Calculated properties

Compound & Space group & System & Functional & Remark & E$_{surf}$ [J m⁻²] \\
\hline
iron nickel boride Fe$_3$NiB$_2$ & Fmm2, No. 42 & (110)-oriented surface, 5.3 Å film & MACE-MPA-0 (machine-learned potential) & - & 2.65 \\
ordered Cs$_{0.5}$K$_{0.5}$HF$_2$ (100) surface & I422, No. 97 & 14.8 Å film & PET-MAD-S 1.6 (machine-learned potential) & doubtful: the cells may differ in a second way, such as a distortion that only some of them made, so their differences needn't come from the stated change & 0.13 \\
Y-Au-Pb compound YAuPb & F$\bar{4}$3m, No. 216 & (110)-oriented surface, 14.3 Å film & WC & doubtful: it includes the strain energy of another functional's geometry & 1.19 \\
ScZrCu2 & P4/mmm & (110) surface, 9.0 Å film & GGA-PBEsol & - & 1.52 \\